{"compound": "NbN", "space_group": "P-6m2", "system": "dissolved Ni, rich limits set by the pure elements or spontaneous vacancies, ignoring other compounds", "method": "optB86b-vdW on r2SCAN geometries", "remark": "not checked against measurements", "equilibrium activation energy of diffusion as an interstitial, from its most stable site (Nb-rich) [eV]": 6.12, "equilibrium activation energy of diffusion as an interstitial, from its most stable site (N-rich) [eV]": 8.79}
{"compound": "cubic TiC", "space_group": "Fm-3m, cubic", "system": "Re dissolved, rich limits set by the pure elements or spontaneous vacancies, ignoring other compounds", "method": "optB86b-vdW on r2SCAN geometries", "remark": "not checked against measurements", "equilibrium activation energy of diffusion as an interstitial, from its most stable site (Ti-rich) [eV]": 9.35, "equilibrium activation energy of diffusion as an interstitial, from its most stable site (C-rich) [eV]": 10.21}